compound  system  functional  remark  result
interstitial O near the interface of amorphous HfO2 on amorphous InGa3Zn2O8  0.7 Å into the amorphous HfO2 from interface 1, bonded to 2 O at charge +2, bonded to 2 Hf + 2 Zn at charge -2  HISS  one site in one model; a metastable level in HSE06; includes a wider rearrangement of the stack; the same calculation in HSE06 missed its lab check  transition level above valence band of amorphous InGa3Zn2O8 (-1/-2) 2.06 eV
substitutional Ge on an Ga site near the amorphous Al2O3/amorphous InGa3Zn2O8 interface  interface 1, depth 0.6 Å into a-InGa3Zn2O8, 4 oxygen neighbors  TASK  one site in one model; a metastable level in HSE06; the glass itself may hold the carrier; the same calculation in HSE06 missed its lab check  transition level above valence band of amorphous InGa3Zn2O8 (0/-1) 2.19 eV